Crystal  Space group  Method  Result
Ti3Ta2C4  C2/m  DFT (r2SCAN)  elastic constant (C44) 161 GPa; elastic constant (C55) 139 GPa; elastic constant (C66) 152 GPa; elastic constant (C15) 34.1 GPa; elastic constant (C25) -9.2 GPa; elastic constant (C35) 38.2 GPa
V5Cr5P6  Amm2  DFT (r2SCAN)  electrons per atom (filled shells, V 3d) 4.1; band centre from the Fermi level (filled shells, V 3d) -2.15 eV; electrons per atom (filled shells, Cr 3d) 5.4; band centre from the Fermi level (filled shells, Cr 3d) -2.57 eV; electrons per atom (filled shells, P 3p) 3.6; band centre from the Fermi level (filled shells, P 3p) -5.46 eV